Simulation summary

LaAgCuGe2 in I-4m2, (100) surface, 8.5 Å film
functional: LDA
remark: doubtful: it includes the strain energy of another functional's geometry
surface energy per unit area: 1.43 J m⁻²

Ag2Cu3In in Cm, (010) surface, 7.6 Å film
functional: GGA-PBEsol
surface energy per unit area: 1.23 J m⁻²

V3Cu in Cmmm, (0 1 0) surface, 9.7 Å film
functional: HSE
remark: doubtful: it includes the strain energy of another functional's geometry
surface energy per unit area: 2.42 J m⁻²

ScNi in Pm-3m, (1 1 0) surface, 8.8 Å film
functional: HSE
remark: doubtful: it includes the strain energy of another functional's geometry
surface energy per unit area: 1.33 J m⁻²

Sc3Te4 in C2/m, (1 1 0) surface, 7.8 Å film
functional: SOGGA
remark: doubtful: it includes the strain energy of another functional's geometry
surface energy per unit area: 0.70 J m⁻²

FrHPo in Amm2, (0 1 0) surface, 12.5 Å film
functional: r²SCAN
remark: doubtful
surface energy per unit area: 0.13 J m⁻²

Li2ZrF6 in P-31m, (10-11) surface, 12.6 Å film
functional: PET-OMat-S (machine-learned potential)
surface energy per unit area: 0.32 J m⁻²

Ba3Sr2In4 in P-3m1, (10-11) surface, 9.2 Å film
functional: HSE
remark: doubtful: it includes the strain energy of another functional's geometry
surface energy per unit area: 0.48 J m⁻²